First-principles data

bilayer of PtSSe (Se-Pt-S from the bottom) on PtSSe (S-Pt-Se from the bottom) in AbC AcB stacking, stacking written from the bottom layer up, anion sites capitalized; rev-vdW-DF2 (remark: not checked against measurements; sensitive to the choice of valence shells); interlayer separation measured between the facing planes of atoms: 2.937 Å
a bilayer of α-In2Se3-type Ga2Te3 (fourfold side down) on α-In2Se3-type Ga2Te3 (fourfold side up) in AcBbA BaAcB stacking, sites lettered from the bottom, anions in capitals; LDA (remark: not checked against measurements; rough, as the gap is nearly or fully closed; a layer's own planes slip at some shifts, so it may keep its form only by symmetry); interlayer separation measured between the facing planes of atoms: 3.302 Å; rigid-layer shear mode frequency: 11.5 cm^-1; rigid-layer compressional mode frequency: 20.7 cm^-1
bilayer of HfSSe (S-Hf-Se from the bottom) on HfSSe (Se-Hf-S from the bottom) in AcB CaB stacking, stacking written from the bottom layer up, anion sites capitalized; optB86b-vdW (remark: not checked against measurements; sensitive to the choice of valence shells); interlayer separation measured between the facing planes of atoms: 3.030 Å
bilayer of α-In2Se3-type In2Te3 (fourfold side down) midway between AbBcA BcCaB and AbBcA CaAbC stacking, stacking written from the bottom layer up, anion sites capitalized; optB86b-vdW (remark: not checked against measurements; rough, as the gap is nearly or fully closed; a layer's own planes slip at some shifts, so it may keep its form only by symmetry; sensitive to the choice of valence shells); interlayer separation measured between the facing planes of atoms: 3.289 Å
antiparallel two-layer stack with PtSe₂ below, MgCl₂ above and atomic planes ordered AbC AcB from the bottom up, stacking listed bottom to top, anions in uppercase, layers strained to a common in-plane lattice constant; r²SCAN+rVV10 (remark: not checked against measurements); interlayer separation measured between the facing planes of atoms: 3.212 Å; Δφ (electrostatic potential in vacuum, above minus below): 174.7 mV; rigid-layer shear mode frequency: 17.0 cm^-1; rigid-layer compressional mode frequency: 32.8 cm^-1; electron transfer from the bottom layer to the top layer: -4.43 ×10¹² cm⁻²
bilayer GaSe-structure Ga₂SSe in AbbA BccB stacking with S faces meeting at the interface (Se-Ga-Ga-S below, S-Ga-Ga-Se above), stacking written from the bottom layer up, anion sites capitalized; r²SCAN+rVV10 (remark: not checked against measurements); interlayer separation measured between the facing planes of atoms: 3.152 Å; Δφ (electrostatic potential in vacuum, above minus below): -3.6 mV; rigid-layer shear mode frequency: 15.3 cm^-1; rigid-layer compressional mode frequency: 27.4 cm^-1; atom-averaged electrostatic potential of the upper layer minus that of the lower layer: -4.5 mV; electron transfer from the bottom layer to the top layer: 0.45 ×10¹² cm⁻²
a bilayer of GaSe-type GaInS2 (S-In-Ga-S from the bottom) on PtSe2 in AbC AccA stacking, sites lettered from the bottom, anions in capitals, strained to a common lattice; r²SCAN+rVV10 (remark: not checked against measurements); interlayer separation measured between the facing planes of atoms: 3.066 Å; Δφ (electrostatic potential in vacuum, above minus below): 497.0 mV; rigid-layer shear mode frequency: 15.0 cm^-1; rigid-layer compressional mode frequency: 25.5 cm^-1; electron transfer from the bottom layer to the top layer: -2.45 ×10¹² cm⁻²
monolayer GaSe-type AlS on a polar monolayer of α-In2Se3-type Ga2S3, 1×1 on 1×1 cells, the polar layer strained to fit, the polar layer's dipole towards GaSe-type AlS, which lies on its fourfold side; rev-vdW-DF2 (remark: not checked against measurements); interlayer separation measured between the facing planes of atoms: 3.150 Å; voltage of the top-side vacuum with respect to the bottom-side vacuum: 1.450 V